{"compound": "W on Ga's site with added H near the interface of amorphous SiO2 on β-Ga2O3(-201)", "system": "2.6 Å into the β-Ga2O3 from interface 1", "method": "DFT-r2SCAN", "remark": "one site in one model; one charge is only metastable; includes a wider rearrangement of the stack; its depth differs with its charge; not checked against measurements", "transition level above valence band of β-Ga2O3 (+1/0) [eV]": 3.28}
{"compound": "O vacancy near the amorphous Al2O3/β-Ga2O3(-201) interface", "system": "3.1 angstroms inside the Al2O3 (amorphous) from interface 1", "method": "HISS", "remark": "one site in one model; a metastable level in HSE06; the same calculation in HSE06 missed its lab check", "transition level above valence band of β-Ga2O3 (+1/0) [eV]": 5.17}